First-principles data

ordered Sc0.5In0.25Al0.25N (#10)
functional: N12
Debye temperature derived from elastic moduli: 723.2 K